crystal; case; method; remark; result
Al_Ga accompanied by added F near the interface of an a-SiO₂ layer on a-InGaZnO₄ (model #2); 4.1 Å into the a-InGaZnO₄ from interface 1; r²SCAN; "one site in one model; not checked against measurements"; E_b(F) at constant q = 0 (vs. free F atom, E_b > 0 means bound) 2.22 eV
an O vacancy with added F near the interface of amorphous Al2O3 on amorphous InGaZnO4; 1.4 Å into the amorphous Al2O3 from interface 2; HSE; "one site in one model; a nearby site is lower; a lower state of another sort isn't counted; a lower structure may be missing; not checked against measurements"; "dissociation energy for release of a free F atom, E_F = E_VBM of a-InGaZnO₄ 2.89 eV; binding energy of F relative to a free F atom (positive if bound), Fermi level at midgap of amorphous InGaZnO₄ 4.21 eV; fluorine binding energy (positive when bound, relative to the free atom) for E_F at the bottom of the conduction band of amorphous InGaZnO₄ 5.52 eV"